First-principles data

Q: What does transition-state theory on RPBE with r2SCAN+rVV10's prefactor give for a single Cr adatom on Au(100) (remark: the same calculation in r2SCAN+rVV10 missed its lab check on barriers)?
A: The per-path rate constant for hopping in the lowest-barrier direction at 25 °C is 31 s⁻¹, the per-path rate constant for hopping in the lowest-barrier direction at 100 °C is 5300 s⁻¹, the per-path rate constant for hopping in the lowest-barrier direction at 250 °C is 1.9e+06 s⁻¹ and the per-path rate constant for hopping in the lowest-barrier direction at 400 °C is 4.8e+07 s⁻¹.